Sn₆TiGa₁₆NiO₄₀(101) surface [P1, triclinic], spin polarization neglected by r2SCAN -> surface energy 1.03 J/m²
AlCo₃Sc₂(202̄3) surface [P6₃/mmc, hexagonal] by r2SCAN -> surface energy 1.95 J/m²
Rb8WMo8Sb6TeO48 [C2], (021) surface by r2SCAN (remark: may be polar) -> surface energy 0.57 J/m²
Na₂S·5H₂O(100) surface [Cmcm, orthorhombic] by r2SCAN -> surface energy 0.34 J/m²
Al₂NiMg(001) surface [P4/mmm, tetragonal], spin polarization neglected by r2SCAN -> surface energy 0.95 J/m²
MoNb₂Ge₂(211) surface [P4/mbm, tetragonal] by r2SCAN -> surface energy 1.58 J/m²
GaYCaSe₄(100) surface [Pnma, orthorhombic] by r2SCAN+rVV10 -> surface energy 0.62 J/m²
double perovskite PtNiLa₂O₆(111) surface by r2SCAN -> surface energy 1.46 J/m²
Na₃LaO₆(111̄) surface [P1, triclinic] by r2SCAN (remark: perhaps lowered by a distortion) -> surface energy 0.70 J/m²
spinel In₂HgS₄(100) surface by r2SCAN+rVV10 (remark: may be polar) -> surface energy 0.66 J/m²
Rh₇Hf₆As₃Te₄(145̄0) surface [R3, rhombohedral] by r2SCAN (remark: may be polar) -> surface energy 1.43 J/m²
IrSiTe₃(0001) surface [P3̄1m, trigonal] by r2SCAN+rVV10 -> surface energy 0.13 J/m²
YCu2O4 [C2/c], (001) surface by r2SCAN+U+rVV10 -> surface energy 1.88 J/m²
AlTiSbO6 [Pnc2], (113) surface by r2SCAN -> surface energy 1.43 J/m²
MnCrSi₂(021) surface [P2₁, monoclinic] by r2SCAN+rVV10 -> surface energy 2.29 J/m²
ordered In₀.₅Al₀.₅As(201) surface [P4̄m2, tetragonal] by r2SCAN (remark: may be polar) -> surface energy 0.75 J/m²
WBeN₂(101̄3) surface [P6₃mc, hexagonal] by r2SCAN (remark: may be polar) -> surface energy 2.93 J/m²
BeCdSiS₄(001) surface [I4̄, tetragonal], same orientation, cut at a different position by r2SCAN+rVV10 (remark: may be polar) -> surface energy 1.39 J/m²
Ga₂Fe₃(112) surface [I4/mmm, tetragonal] by r2SCAN -> surface energy 1.55 J/m²
ordered Sn₀.₂Ge₀.₈(101) surface [I4₁/a, tetragonal] by r2SCAN+rVV10 -> surface energy 1.16 J/m²
KSrCaNF2 [P21/m], (001) surface by r2SCAN (remark: may be polar) -> surface energy 1.01 J/m²
Pd₃Th₃Sb₄(411) surface [I4̄3d, cubic] by r2SCAN (remark: may be polar) -> surface energy 1.34 J/m²
Pb₅In₁₀Zr₃Sc₂(010) surface [F222, orthorhombic] by r2SCAN -> surface energy 0.67 J/m²
Nb₃AgS₆(0001) surface [P6₃/mcm, hexagonal] by r2SCAN -> surface energy 0.32 J/m²
ScMoGaGe3 [C2], (130) surface by r2SCAN -> surface energy 1.20 J/m²
Ni₂Gd₃B₂N₃(110) surface [I4/mmm, tetragonal] by r2SCAN -> surface energy 1.44 J/m²
In₂Ta₃C₂(0001) surface [P3̄m1, trigonal] by r2SCAN -> surface energy 1.10 J/m²
Sn₅Ir₅Os₃Ta₈Li₃Ge₃(011) surface [Pmm2, orthorhombic] by r2SCAN (remark: may be polar) -> surface energy 2.28 J/m²
BiLi₇S₂(112) surface [I4₁md, tetragonal] by r2SCAN+rVV10 -> surface energy 0.57 J/m²
TaCuO₃(101̄0) surface [R3̄c, rhombohedral] by r2SCAN+rVV10 -> surface energy 1.00 J/m²
LaB2C [R-3m], (01-12) surface by PBEsol -> surface energy 1.31 J/m²
Cd₆Ag₈Pd₃Ba₂(011̄2) surface [R3̄m, rhombohedral] by r2SCAN -> surface energy 0.81 J/m²